{"formula": "[Ni(C₃H₆NO₃)(H₂O)₄]⁺ in aqueous solution", "case": "octahedral, triplet, ligand bound by 1 amine N and 1 carboxyl O, protonated at alcohol O; ligand, in any protonation state: L-serinate", "xc": "ωB97M-V/SMD//B3LYP-D4 with no outer waters", "Wiberg bond order of the Ni–O(carboxyl) bond": 0.20, "Ni–N(amine) Wiberg bond index": 0.23, "minimum Ni–water Wiberg bond order": 0.15, "largest Ni–O(water) Wiberg bond index": 0.17}
{"formula": "neutral complex [Ni(C₄H₄O₄)(H₂O)₅] in water", "case": "octahedral, triplet, ligand bound by 1 carboxyl O; ligand, in any protonation state: succinate", "xc": "ωB97M-V/SMD//B3LYP-D4 with no outer waters", "Wiberg bond order of the Ni–O(carboxyl) bond": 0.19, "minimum Ni–water Wiberg bond order": 0.15, "largest Ni–O(water) Wiberg bond index": 0.17}